{"compound": "Hf5Sn2", "space_group": "Cmcm", "method": "r2SCAN", "energy of formation [eV/atom]": -0.29}
{"compound": "WCu63", "space_group": "Fm-3m", "method": "r2SCAN", "energy of formation [eV/atom]": 0.04}
{"compound": "KLaS4", "space_group": "P4/nbm", "method": "r2SCAN+rVV10", "energy of formation [eV/atom]": -1.49}
{"compound": "ScPd6Si4", "space_group": "P-6m2", "method": "LDA", "energy of formation [eV/atom]": -0.85}
{"compound": "FeAlGe", "space_group": "I4mm", "method": "r2SCAN", "energy of formation [eV/atom]": -0.04}
{"compound": "Ti3O(CO3)5", "space_group": "P1", "method": "r2SCANh", "energy of formation [eV/atom]": -2.06}
{"compound": "Ca3Pt2Zn2P4", "space_group": "P-3m1", "method": "r2SCAN", "energy of formation [eV/atom]": -1.07}
{"compound": "CaCoOTe", "space_group": "P63mc", "method": "r2SCAN+rVV10", "energy of formation [eV/atom]": -1.55}
{"compound": "GeMoO2", "space_group": "R-3m", "method": "vdW-DF-cx", "energy of formation [eV/atom]": -1.35}
{"compound": "NaNi47Cu16", "space_group": "I4/mmm", "method": "r2SCAN", "energy of formation [eV/atom]": 0.09}
{"compound": "L10 PdZn", "method": "r2SCAN", "energy of formation [eV/atom]": -0.60}
{"compound": "C5H8O4", "space_group": "P21/c", "method": "r2SCAN+rVV10", "energy of formation [eV/atom]": -0.53}
{"compound": "CrTi4S8", "space_group": "C2/m", "method": "r2SCAN", "energy of formation [eV/atom]": -1.50}
{"compound": "TiV2O4", "space_group": "Fd-3m", "method": "r2SCAN+U", "energy of formation [eV/atom]": -2.69}
{"compound": "La2Pd3Cd", "space_group": "Pmc21", "method": "r2SCAN", "energy of formation [eV/atom]": -0.78}
{"compound": "Rb2CrO4", "space_group": "Pnma", "method": "r2SCAN", "energy of formation [eV/atom]": -2.15, "experimental value": "formation enthalpy = -1411 kJ/mol, or -2.089 eV/atom (orthorhombic, 298 K)"}